Simulation summary

DFT (r2SCAN) gives V_O near the SiO₂/4H-SiC interface, polar (0001) and (000-1) faces (5.2 Å into the amorphous SiO2 from interface 1, the Si face, (0001), of 4H-SiC against SiO2, total charge 0, reaction: Si-Si + a free H atom → Si• + H-Si, or a bridge of H) (remark: one path at one site in one model; not checked against measurements) an energy of the final state relative to the neutral site alone and a free H atom of -2.00 eV.